Computed values

(101)-oriented alpha-cristobalite SiO2 with 4.9 Q3 Si-OH surface sites per nm², band of the bend of CH bonded to two C and Hf (mixed with the rock of CH3 bonded to N; the 2nd highest in wavenumber of 5 such; 2 modes per cell) at the reacting site before the step O-Hf(C5H5)(NMe2)2* → O-HfH(C5H5)(NMe2)* + MeN=CH2 (earlier: HfCp(NMe2)3 binds at O-H and loses NMe2 as HNMe2), cell area 1.6 nm² by r2SCAN+rVV10 (remark: such values missed their lab check in r2SCAN+rVV10) → intensity-weighted average harmonic wavenumber 1090 1/cm